## the aqueous cleavage of the Si-N bond of Si(NH2)3-NH2 (a cluster model of silicon nitride) by HO2⁻ (keeping its O-O bond), 3 further explicit waters, etchant at 1 mol/L, associative path
r²SCAN-D4/SMD//B3LYP-D4 results
remark: this method missed its lab check; in ωB97M-V/SMD it lies below a neighboring minimum, so is no barrier from that side
G_rel of the 2nd TS (H transfer, 25 °C, reference: reactants at infinite separation): 22.8 kJ mol⁻¹